Task: estimate the r2SCAN+rVV10 result for the etch step (*CH2)SiF(CH3)2 + HCl(g) → *CH3 + SiClF(CH3)2(g) (HCl breaking the last Si-C back bond) on hydroxylated (101) face of α-cristobalite (SiO2) bearing 4.9 Q³ silanols per nm² (1.63 nm² cell) (remark: this method missed its lab check on barriers).
Answer: activation barrier (from the adsorbed state) 1.72 eV, transition-state energy (relative to the separated reactants) 1.32 eV and reverse barrier (from the adsorbed products) 2.41 eV

Q: What does r2SCAN+rVV10 give for the reaction NH3(g) → NH2* + H* (dissociative adsorption; NH2 goes to the In atom and H to the N atom) at two bonded surface atoms (bare In and bare N) on clean GaN(10-10) (1.32 nm² cell) (remark: this method missed its lab check on barriers)?
A: The activation barrier (from the adsorbed state) is 0.83 eV, the transition-state energy (relative to the separated reactants) is -0.85 eV and the reverse barrier is 1.20 eV.